Computed values

formula  symmetry  system  theory  remark  result
rhombohedral HHfITe  R3m  two-dimensional (2D) nanosheet, 1-layer slab  SCAN  -  m$_h$* (harmonic average over directions) 0.683 m_e
Ba3CaRu2O9  P63/mmc  -  r2SCAN+D3(BJ)-ATM  not the ground state; doubtful: a missing or small moment may come from starting with too little spin, or none  maximum site-projected spin moment 1.116 μB